DFT results

r2SCAN+SOC run on KNa2MgH5 in Immm finished: SOC-corrected r2SCAN band gap = 3.46 eV
r2SCAN run on ScPd14Au in #123 finished: reflectivity at 450 nm = 58 %, reflectivity at 550 nm = 66 %, reflectivity at 633 nm = 69 %, reflectivity at 650 nm = 69 %